Calculated properties

We ran ωB97M-V//ωB97X-D3(BJ) on the gas-phase DEA reaction TiCl2(NH3) + e⁻ → TiCl(NH3) + Cl⁻ (remark: not checked against measurements; a ground state's spin is unsure) and found that its thermochemical reaction threshold ΔE(0 K) is 1.67 eV.